Q: What does HSE06 ΔSCF on r²SCAN+rVV10 geometries give for a surface Hf atom (bonded to 4 F and 4 O; 2.2 Å below the adsorbate-free surface's top heavy atom; one of 2 alike) beside intact adsorbed acetone on HfO₂(1̄11) (monoclinic, fluorinated, F coverage 18.3 nm⁻²) (adsorbate coverage of 0.76 per nm²) (remark: its lab check passed, but had no case like this; the surface is metastable, as it has a lower form; a bond of the surface opens; less sure for a transition metal in a compound)?
A: The Hf 4f7/2 core-level shift with respect to the substrate line is 0.93 eV.